DFT results

Sc8CO3S3 (space group R-3m)
functional: r2SCAN meta-GGA
formation energy per atom: -2.21 eV/atom

Fe14GaAl (space group Cmmm)
functional: r2SCAN meta-GGA
formation energy per atom: -0.06 eV/atom

ZrNi2Zn (space group Fm-3m)
functional: r2SCAN meta-GGA
formation energy per atom: -0.39 eV/atom

V12MoGe3 (space group Pmmm)
functional: r2SCAN meta-GGA
formation energy per atom: -0.29 eV/atom

PdPt14As (space group Amm2)
functional: r2SCAN meta-GGA
formation energy per atom: -0.02 eV/atom

Zr3Co4As4 (space group Pm)
functional: r2SCAN meta-GGA
formation energy per atom: -0.69 eV/atom

KAg2NpBr8 (space group P-1)
functional: r²SCAN+U
formation energy per atom: -1.16 eV/atom

Pu4ZrO10 (space group R-3m)
functional: r2SCAN meta-GGA
formation energy per atom: -3.58 eV/atom